First-principles data

compound & case & functional & remark & γ$_{DW}$ [mJ/m²] \\
\hline
180° domain wall on the (11$\bar{2}$0) plane in wurtzite AgI & armchair-type inversion domain boundary, (0001) biaxial strain +3% & r2SCAN+rVV10 & not checked against measurements; the functionals may have ended in unlike forms of the wall & 19.4 \\
180° domain wall on the (10$\bar{1}$0) plane in wurtzite CuI & IDB* (zigzag) inversion domain wall, biaxial strain +3% normal to the polar axis & LDA on r2SCAN+rVV10 geometries & not checked against measurements; the functionals may have ended in unlike forms of the wall & 51.1 \\
the 180° domain wall on (11-20) in R3c LiNbO3 & the Y wall, at -1% biaxial strain across the polar axis & HSE06 on r2SCAN+rVV10 geometries & not checked against measurements & 180.5 \\
180° domain wall on the (010) plane of Pca2_1 Hf$_{0.929}$Si$_{0.071}$O$_2$ & phase flip of the tetragonal pattern, polar layers coincident across the wall, Pbca-like local stacking, a single random decoration of 168 lattice sites & LDA on r2SCAN+rVV10 geometries & not checked against measurements & -8 \\